Within r2SCAN, a Ga atom (bonded to 4 O; 3.78 Å from the defect) at interstitial H (charge -1; as a hydroxyl; nearest metals Ga at 2.3 Å, Ga at 2.5 Å, In at 2.7 Å, In at 2.9 Å and Ga at 2.9 Å) in a-InGaZnO₄ cooled at a rate of 3 × 10¹² K/s (remark: not checked against measurements; a learned potential made the glass; it may ionize in a larger cell; metals trap two of the electrons, and in HSE06 such forms are almost never as stable as charge +1; includes a lasting rearrangement of the glass; without the cell's charged background, about 0.2 eV higher per unit of positive charge; with the core hole its sign may differ) is found to have a ΔE_B(Ga 1s, initial state) with respect to the pristine-film Ga average of 0.13 eV and an initial-state Ga 1s core-level shift (CLS) from the same atom's binding energy in the pristine structure of -0.10 eV.